Computed values

Formula & Space group & Method & Remark & Excess enthalpy over a mechanical mixture of Immm Pb$_{2}$SnSe$_{2}$Te and Immm Cd$_{2}$SnSe$_{2}$Te [meV per atom] \\
\hline
Cd3PbSn2Se4Te2 & C2 & HSE12s & doubtful: the cell and its end members may not have kept one structure & 4.667 \\